First-principles data

the aqueous cleavage of the Ge-O bond of Ge(GeH3)3-OGeH3 (a cluster model of germanium's native oxide) by HF with H3O⁺, 3 further explicit waters, etchant at 1 mol/L, its parts already together, associative path
functional: ωB97M-V/SMD//B3LYP-D4
remark: this method missed its lab check; a structure keeps a stray imaginary mode
reactant-complex free energy at 25 °C, referenced to the free reactants: 2.1 kJ mol⁻¹